Calculated properties

Crystal, Symmetry, Case, Method, Result
Br4ClCs2ISn2, "P4/mmm, #123", 1/1 SL, r²SCAN, density 4.039 g/cm³; mean distance to the nearest neighbour 3.121 Å; lattice constant a 5.850 Å; lattice constant c 11.84 Å; mean distance from I to its 2 nearest neighbours 3.182 Å; mean distance from Cl to its 2 nearest neighbours 2.735 Å
PbGePAs, Cm, -, PBEsol, density 7.371 g/cm³; mean distance to the nearest neighbour 2.573 Å; lattice constant a 6.999 Å; lattice constant b 3.770 Å; lattice constant c 7.190 Å; β of the conventional cell 113.7 °
AlAsGaP, "P-4m2, #115", 2/2 SL, PBEsol, density 3.909 g/cm³; mean distance to the nearest neighbour 2.401 Å; lattice constant a 3.936 Å; lattice constant c 11.11 Å; mean distance from P to its 4 nearest neighbours 2.380 Å; mean distance from As to its 4 nearest neighbours 2.438 Å
Mg4ZnCdAs4, P-4m2, 2 + 2 superlattice, PBE, density 4.517 g/cm³; mean distance to the nearest neighbour 2.664 Å; lattice constant a 3.935 Å; lattice constant c 27.28 Å; mean distance from Cd to its 4 nearest neighbours 2.747 Å; mean distance from Zn to its 4 nearest neighbours 2.552 Å
PdRh, Pmmm, 3 + 3 superlattice, PBE, density 11.86 g/cm³; mean distance to the nearest neighbour 2.695 Å; lattice constant a 2.742 Å; lattice constant b 3.866 Å; lattice constant c 8.295 Å; mean distance from Pd to its 12 nearest neighbours 2.765 Å
MgCdO2, P-4m2, -, PBEsol, density 5.027 g/cm³; mean distance to the nearest neighbour 2.038 Å; lattice constant a 3.383 Å; lattice constant c 4.870 Å; mean distance from Mg to its 4 nearest neighbours 1.986 Å
MgO3Sn, "R3m, #160", -, PBEsol, density 5.392 g/cm³; mean distance to the nearest neighbour 2.038 Å; lattice constant a 3.426 Å; lattice constant c 17.36 Å; mean distance from Mg to its 5 nearest neighbours 2.033 Å
Al2AsPS4Se4, "P2, #3", 1/1 SL, PBE+D3(BJ), density 3.302 g/cm³; mean distance to the nearest neighbour 2.227 Å; lattice constant a 5.922 Å; lattice constant b 8.490 Å; lattice constant c 6.041 Å; β of the conventional cell 90.16 °
CdHgO2, "P4/mmm, #123", 1/1 SL, PBEsol, density 10.58 g/cm³; mean distance to the nearest neighbour 2.377 Å; lattice constant a 3.374 Å; lattice constant c 4.755 Å; mean distance from Cd to its 6 nearest neighbours 2.383 Å; mean distance from Hg to its 6 nearest neighbours 2.383 Å
I4S2Sb4SeTe, "Pm, #6", 1/1 SL, PBE+D3(BJ), density 5.694 g/cm³; mean distance to the nearest neighbour 2.794 Å; lattice constant a 8.669 Å; lattice constant b 4.110 Å; lattice constant c 10.36 Å; β of the conventional cell 90.87 °
PbSn, "P4/mmm, #123", 3/3 SL, PBE, density 8.995 g/cm³; mean distance to the nearest neighbour 3.439 Å; lattice constant a 3.521 Å; lattice constant c 14.56 Å; mean distance from Pb to its 12 nearest neighbours 3.534 Å; mean distance from Sn to its 12 nearest neighbours 3.450 Å
Al2AsP, P-4m2, 4 + 4 superlattice, PBE, density 2.995 g/cm³; mean distance to the nearest neighbour 2.429 Å; lattice constant a 3.975 Å; lattice constant c 22.44 Å; mean distance from P to its 4 nearest neighbours 2.401 Å; mean distance from As to its 4 nearest neighbours 2.464 Å
AlCo2Ta, "P4/mmm, #123", -, PBE, density 10.49 g/cm³; mean distance to the nearest neighbour 2.526 Å; lattice constant a 2.806 Å; lattice constant c 6.546 Å; mean distance from Ta to its 8 nearest neighbours 2.672 Å
AlGaP2, "P-4m2, #115", 3/3 SL, PBEsol, density 3.247 g/cm³; mean distance to the nearest neighbour 2.361 Å; lattice constant a 3.859 Å; lattice constant c 16.34 Å; mean distance from Al to its 4 nearest neighbours 2.365 Å; mean distance from Ga to its 4 nearest neighbours 2.358 Å
Sr2HfTaO6, P4/mmm, 2 + 2 superlattice, PBEsol, density 7.832 g/cm³; mean distance to the nearest neighbour 2.190 Å; lattice constant a 4.058 Å; lattice constant c 16.24 Å; mean distance from Ta to its 6 nearest neighbours 2.021 Å; mean distance from Hf to its 6 nearest neighbours 2.038 Å
TaNbCN, P321, 1 + 1 superlattice, PBEsol, density 10.76 g/cm³; mean distance to the nearest neighbour 2.098 Å; lattice constant a 5.228 Å; lattice constant c 5.866 Å; mean distance from N to its 5 nearest neighbours 2.160 Å; mean distance from C to its 5 nearest neighbours 2.146 Å